Computed values

According to PBEsol, rhombohedral BaCO3 (R3m) has a formation enthalpy of -2.33 eV/atom. Experiment gives BaCO3 (witherite, Pnma) a formation enthalpy of -1216.3 kJ/mol (298 K).
At the LDA level, Ge3Si (P63mc) shows a formation enthalpy of 0.02 eV/atom.
According to r2SCAN, orthorhombic NbZrC2 (Pmmn) has a formation enthalpy of -0.90 eV/atom.
According to LDA, orthorhombic RuCoHfSi2 (Cmme) (remark: doubtful: it includes the strain energy of another functional's geometry) has a formation enthalpy of -0.77 eV/atom.
According to PBEsol, orthorhombic Mn2Sr2SiGe (Pmm2) has a formation enthalpy of -0.07 eV/atom.
At the optB88-vdW level, monoclinic WVS4 (Cm) shows a formation enthalpy of -1.11 eV/atom.
According to PBEsol, BaPbSn2O6 (I4mm) has a formation enthalpy of -1.90 eV/atom.
According to r2SCAN, rhombohedral NbTaNa2O6 (R-3) has a formation enthalpy of -2.81 eV/atom.